P0.6Al0.4O2.1/GaN interface
functional: dielectric-dependent PBE0
remark: a learned potential made the glass
calculated band-gap energy of the gate insulator: 9.24 eV

amorphous Si1O1.45N0.36 on GaN
functional: dielectric-dependent PBE0
remark: a learned potential made the glass
calculated band-gap energy of the gate insulator: 7.40 eV